We ran harmonic transition-state theory on rev-vdW-DF2 on the reaction cyclo[C(C)CHCHC(CC)CHCH]* → CHCHC(CC)CHCHCC* on Ru(0001) (remark: this method missed its lab check on barriers) and found that its log10(k_f/s⁻¹) at 200 °C is 1.3, its log10(k_f/s⁻¹) at 300 °C is 3.5, its log10(k_f/s⁻¹) at 400 °C is 5.0 and its log10(k_rev/s⁻¹) at 300 °C is 7.3.

We ran harmonic transition-state theory on rev-vdW-DF2 on the elementary step CCF2* + * → CCF* + F* on Ir(111) (remark: this method missed its lab check on barriers) and found that its log10(k_f/s⁻¹) at 200 °C is 3.7, its log10(k_f/s⁻¹) at 300 °C is 5.3, its log10(k_f/s⁻¹) at 400 °C is 6.4 and its log10 of the site-normalized backward rate constant in s⁻¹ at unit coverages, 300 °C is 10.6.

We ran harmonic transition-state theory on optB88-vdW//rev-vdW-DF2 on SiCl4(ads) → SiCl3(ads) + Cl(ads) on Si-terminated IrSi(011) (axes b < a < c) (remark: the same calculation in rev-vdW-DF2 missed its lab check on barriers) and found that its log10(k_f/s⁻¹) at 200 °C is 3.2, its log10(k_f/s⁻¹) at 300 °C is 4.8, its log10(k_f/s⁻¹) at 400 °C is 6.0, its log10 of the site-normalized backward rate constant in s⁻¹ at unit coverages, 300 °C is -8.8 and its log10 of the reactive sticking coefficient at 300 °C is -6.4.

When surface decomposition of Rh(PF3)* to Rh* + PF3* over Rh(111) is calculated with harmonic transition-state theory on rev-vdW-DF2 (remark: this method missed its lab check on barriers), the log10(k_f/s⁻¹) at 200 °C is 10.9, the log10(k_f/s⁻¹) at 300 °C is 11.2, the log10(k_f/s⁻¹) at 400 °C is 11.3 and the log10 of the site-normalized backward rate constant in s⁻¹ at unit coverages, 300 °C is 10.6.

We ran harmonic transition-state theory on optB88-vdW//rev-vdW-DF2 on the reaction Al(CH3)3* + TiI4* → Al(CH3)3I* + TiI3* on Al-terminated Al3Ti(110) (remark: the same calculation in rev-vdW-DF2 missed its lab check on barriers; close to its periodic image, so may depend on the cell's size; the path may rise further; a much lower path may exist; only an estimate, as no saddle converged) and found that its log10 of the forward rate constant in s⁻¹ at 200 °C, per site at unit coverages is -5.1, its log10 of the forward rate constant in s⁻¹ at 300 °C, per site at unit coverages is -2.0, its log10 of the forward rate constant in s⁻¹ at 400 °C, per site at unit coverages is 0.2 and its log10 of the site-normalized backward rate constant in s⁻¹ at unit coverages, 300 °C is -2.3.

We ran harmonic transition-state theory on r²SCAN+rVV10//rev-vdW-DF2 on the ring opening of adsorbed cyclo[CHCHCHCHCHCHCHCH] to adsorbed CHCHCHCHCHCHCHCH on Cu(111) (remark: the same calculation in rev-vdW-DF2 missed its lab check on barriers; only an estimate, as no saddle converged) and found that its log10(k_f/s⁻¹) at 200 °C is -7.9, its log10(k_f/s⁻¹) at 300 °C is -4.2, its log10(k_f/s⁻¹) at 400 °C is -1.6, its log10(k_rev/s⁻¹) at 300 °C is 3.7 and its log10 of the reactive sticking coefficient at 300 °C is -0.3.

When the reaction Al(C2H5)3* + RuF5* → Al(C2H5)3F* + RuF4* on Al-terminated RuAl(100) is calculated with harmonic transition-state theory on RPBE//rev-vdW-DF2 (remark: a lower minimum lies just before the saddle; only an estimate, as no saddle converged; further bonds break past the saddle), the log10 of the forward rate constant in s⁻¹ at 200 °C, per site at unit coverages is 10.2, the log10 of the forward rate constant in s⁻¹ at 300 °C, per site at unit coverages is 10.8 and the log10 of the forward rate constant in s⁻¹ at 400 °C, per site at unit coverages is 11.2.

When the elementary step HCOOH* + * → HCOO* + H* on Mo(321) is calculated with harmonic transition-state theory on rev-vdW-DF2 (remark: this method missed its lab check on barriers), the log10(k_f/s⁻¹) at 200 °C is 8.2, the log10(k_f/s⁻¹) at 300 °C is 9.0, the log10(k_f/s⁻¹) at 400 °C is 9.5, the log10 of the site-normalized backward rate constant in s⁻¹ at unit coverages, 300 °C is -4.4 and the log10 of the reactive sticking coefficient at 300 °C is 0.0.

When the elementary step CCHCHCHO* + * → CCHCHCO* + H* on W(110) is calculated with harmonic transition-state theory on RPBE//rev-vdW-DF2, the log10(k_f/s⁻¹) at 200 °C is 10.4, the log10(k_f/s⁻¹) at 300 °C is 10.8, the log10(k_f/s⁻¹) at 400 °C is 11.2 and the log10 of the site-normalized backward rate constant in s⁻¹ at unit coverages, 300 °C is 4.2.

When the reaction Ni(tmeda)Cl2* → Ni(tmeda)Cl* + Cl* on Al/Ni-terminated NiAl(110) (tmeda: tetramethylethylenediamine) is calculated with harmonic transition-state theory on r²SCAN+rVV10//rev-vdW-DF2 (remark: the same calculation in rev-vdW-DF2 missed its lab check on barriers; may be bound too weakly, as this method favours another spin; further bonds break past the saddle), the log10(k_f/s⁻¹) at 200 °C is 10.1, the log10(k_f/s⁻¹) at 300 °C is 10.6, the log10(k_f/s⁻¹) at 400 °C is 10.9, the log10 of the site-normalized backward rate constant in s⁻¹ at unit coverages, 300 °C is 5.0 and the log10 of the reactive sticking coefficient at 300 °C is 0.0.

When the reaction iPr-amd* → CH3CH(CH2)NC(CH3)NCH(CH3)CH3* + H* on Al/Co-terminated CoAl(110) (iPr-amd: N,N'-diisopropylacetamidinate) is calculated with harmonic transition-state theory on r²SCAN+rVV10//rev-vdW-DF2 (remark: the same calculation in rev-vdW-DF2 missed its lab check on barriers; the program warned about an electronic state; the slab's lower magnetic state isn't used), the log10(k_f/s⁻¹) at 200 °C is 11.4, the log10(k_f/s⁻¹) at 300 °C is 11.7, the log10(k_f/s⁻¹) at 400 °C is 11.9 and the log10 of the site-normalized backward rate constant in s⁻¹ at unit coverages, 300 °C is 2.2.

When SiBr2CH3* → SiBrCH3* + Br* on the Si-terminated C54-TiSi2(111) surface is calculated with harmonic transition-state theory on optB88-vdW//rev-vdW-DF2 (remark: the same calculation in rev-vdW-DF2 missed its lab check on barriers), the log10(k_f/s⁻¹) at 200 °C is 11.5, the log10(k_f/s⁻¹) at 300 °C is 11.7, the log10(k_f/s⁻¹) at 400 °C is 11.9 and the log10 of the site-normalized backward rate constant in s⁻¹ at unit coverages, 300 °C is 11.2.

We ran harmonic transition-state theory on r²SCAN+rVV10//rev-vdW-DF2 on the reaction chain-C6* → CCCC* + C2* on Al-terminated Al3Ta(110) (chain-C6: a chain of bare carbon atoms) (remark: the same calculation in rev-vdW-DF2 missed its lab check on barriers) and found that its log10(k_f/s⁻¹) at 200 °C is -0.9, its log10(k_f/s⁻¹) at 300 °C is 1.4, its log10(k_f/s⁻¹) at 400 °C is 3.0 and its log10 of the site-normalized backward rate constant in s⁻¹ at unit coverages, 300 °C is 7.4.

When the reaction cyclo[CH(SiI3)CHCHCHCH]* → cyclo[CH(SiI2)CHCHCHCH]* + I* on Si-terminated hexagonal MoSi2(10-11) is calculated with harmonic transition-state theory on r²SCAN+rVV10//rev-vdW-DF2 (remark: the same calculation in rev-vdW-DF2 missed its lab check on barriers), the log10(k_f/s⁻¹) at 200 °C is 5.9, the log10(k_f/s⁻¹) at 300 °C is 7.1, the log10(k_f/s⁻¹) at 400 °C is 7.9 and the log10 of the reactive sticking coefficient at 300 °C is 0.0.

We ran harmonic transition-state theory on optB88-vdW//rev-vdW-DF2 on the dissociation of adsorbed PO into adsorbed O and P on Si-terminated CoSi2(111) (remark: the same calculation in rev-vdW-DF2 missed its lab check on barriers) and found that its log10(k_f/s⁻¹) at 200 °C is 3.9, its log10(k_f/s⁻¹) at 300 °C is 5.5, its log10(k_f/s⁻¹) at 400 °C is 6.6 and its log10 of the site-normalized backward rate constant in s⁻¹ at unit coverages, 300 °C is 9.0.

We ran harmonic transition-state theory on rev-vdW-DF2 on the elementary step Ni(PF3)3* + * → Ni(PF3)2* + PF3* on Si-terminated NiSi2(111) (remark: this method missed its lab check on barriers; the saddle has no imaginary mode on a rigid slab) and found that its log10(k_f/s⁻¹) at 200 °C is 11.3, its log10(k_f/s⁻¹) at 300 °C is 11.5, its log10(k_f/s⁻¹) at 400 °C is 11.7 and its log10 of the site-normalized backward rate constant in s⁻¹ at unit coverages, 300 °C is 10.4.